DFT results

B4Co3FeNi4 (space group Amm2, no. 38)
functional: vdW-DF-cx
remark: doubtful: it includes the strain energy of another functional's geometry
mixing energy relative to FeNiB and CoNiB in the Fmmm structure: 4.019 meV per atom